First-principles data

At the r²SCAN+rVV10 level, MnNb4Te8 (space group P63/mmc) shows an electrons per atom (filled shells, Te 5p) of 4.3 and a band centre from the Fermi level (filled shells, Te 5p) of -3.15 eV.
At the r²SCAN level, La3Ag3In (space group C2/m) shows an electrons per atom (filled shells, La 5d) of 2.2, a band centre from the Fermi level (filled shells, La 5d) of -1.56 eV, an electrons per atom (filled shells, La 4f) of 0.1, a band centre from the Fermi level (filled shells, La 4f) of -1.33 eV, an electrons per atom (filled shells, Ag 4d) of 9.7 and a band centre from the Fermi level (filled shells, Ag 4d) of -5.13 eV.